Calculated properties

According to GGA-PBEsol, the (11-20) surface of RuTlF6 (R-3m) (3.8 Å film) has a mean distance to the nearest neighbour of 1.979 Å, a distance between the film's outermost nuclei of 2.599 Å and a shortest distance between two atoms of 1.864 Å.

Experiment gives undoped MgSiO3 (enstatite, Pbca) a band gap of 8.8 eV (300 K, normal-incidence specular reflectance). According to GGA-PBEsol, the Lu_Mg defect in magnesium metasilicate post-perovskite (#63) (1 in 6) has a calculated widest gap near the Fermi level of 4.341 eV and a calculated gap between filled and empty levels of 0.000 eV.

At the HISS level, the Lu_Y defect in Y-Rh-Au compound YRhAu₂ (#123) (1 in 8) shows a density of states within about 0.4 eV of the Fermi level of 0.142 states/eV per atom.

According to GGA-PBEsol, a (010)-oriented surface of lanthanum nitride LaN₂ (#15) (6.1 Å film) has a density of states within about 0.2 eV of the Fermi level of 0.537 states/eV per atom.

According to GGA-PBEsol, the barium strontium gold phosphide BaSrAu₂P₂ (#119) (remark: doubtful: it relaxed to a cell whose proportions differ from the given one's by over 8%) has a volume of 24 Å³ per atom.

According to HSE12s, a (001)-oriented surface of Sc-Pd-In compound ScPdIn₂ (#63) (14.5 Å film) (remark: doubtful: it includes the strain energy of another functional's geometry) has a surface energy of 1.3 J/m².

At the GGA-PBEsol level, the Mg_Au defect in Cu-Pd-Au-Sn compound CuPd₆AuSn₄ (#164) (1 in 4) shows a density of states within about 0.4 eV of the Fermi level of 0.339 states/eV per atom.

According to r2SCAN-L, the V_Ru× defect in Y-Ru-Cu compound Y₂Ru₃Cu (#166) (24-atom cell, from the pure elements) (remark: doubtful: it includes the strain energy of another functional's geometry) has a formation energy of 1.4 eV.

According to AM05, C substituting for N (6-fold site) in Ca3NbN3 (Cmcm) (1 in 12) (remark: doubtful) has a calculated widest gap near the Fermi level of 0.517 eV.

At the HSE06 level, the Cr_Mo defect in yttrium molybdenum oxide Y₂Mo₂O₇ (#227) (1 in 8) shows a net spin moment of the cell of 16 μB and a largest spin moment on one atom of 2.691 μB.

According to vdW-DF, the Zr-Ni-Pd-Al compound Zr₃Ni₂PdAl₃ (#189) has a density of states within about 0.4 eV of the Fermi level of 0.571 states/eV per atom.

At the r²SCAN level, the cesium vanadium oxide Cs₂V₅O₁₃ (#107) shows a calculated gap between filled and empty levels of 0.670 eV.

At the TM level, the Fe_Zn defect in barium zinc oxide Ba₂ZnO₃ (#15) (1 in 4) (remark: doubtful: it includes the strain energy of another functional's geometry) shows a substitution energy of 0.9 eV.

At the r²SCAN level, a neutral Hf interstitial in Hf3Fe2In (P4/mmm) (24-atom cell, from the pure elements) (remark: doubtful: it includes the strain energy of another functional's geometry) shows a formation energy of 7.6 eV.

According to r2SCAN+SOC, the Cᵢ× defect in Au-Cu compound AuCu₂ (#194) (36-atom cell) has a density of states within about 0.4 eV of the Fermi level of 0.310 states/eV per atom.

At the WC level, the Al_Ni defect (site 2 of 3) in Fe-Pt-Ni compound Fe₃Pt₂Ni₅ (#123) (20% Al) (remark: doubtful) shows a density of states within about 0.4 eV of the Fermi level of 1.285 states/eV per atom, a spin polarisation near the Fermi level of -5.35 %, a net spin moment of the cell of 1.649 μB and a largest spin moment on one atom of 2.762 μB.

At the r²SCAN level, Hg₃CdSe₂Te₂ (#160) shows a volume of 32 Å³ per atom.

At the r²SCAN level, a neutral Ag vacancy (next to 4 Ag, 8 Ba and 2 Pd) in Ba6PdAg5 (C2/m) (36-atom cell) shows a mean outward shift of the defect site's first shell of neighbours of 0.008 Å and a largest shift of a host atom of 0.019 Å.

At the GGA-PBEsol level, BiRaO₂I (100) (#63) (12.3 Å film) shows an ionization energy of 5.2 eV.

According to r²SCAN, SrSiAs₂ (110) (#122) (12.6 Å film) has an electron affinity of 3.0 eV.

At the rVV10 level, a neutral Se vacancy (site 3 of 7) in Sn2Pt3S3Se7 (P3m1) (45-atom cell, from the pure elements) shows a formation energy of 0.9 eV.

At the PET-OMAD-S (machine-learned potential) level, Zn₂Hg₃SeTe₄ (010) (#44) (6.6 Å film) shows a surface energy of 0.2 J/m².

According to GGA-PBEsol, AgSbSe (#62) has a formation energy of 0.0 eV per atom.

At the r²SCAN level, a (100)-oriented surface of strontium platinum aluminum silicide SrPtAl₂Si (#107) (8.4 Å film) shows a surface energy of 1.2 J/m².